Simulation summary

compound; system; method; remark; W 4f7/2 core-electron binding energy (CEBE) from E_F on a scale anchored to one measured line [eV]; W 4f7/2 CLS relative to the substrate component [eV]
adsorbate-free W (110) facet; "surface W atom (bonded to 10 W, and to Mo and Cl of the adsorbate; level with the adsorbate-free surface's top heavy atom; one of 2 alike) beside the adsorbed product of the step MoCl5 → MoCl4* + Cl*, θ = 0.88 nm⁻²"; RPBE ΔSCF on r²SCAN+rVV10 geometries; "its lab check passed, but had no case like this; the product may have lower forms"; 31.19; -0.20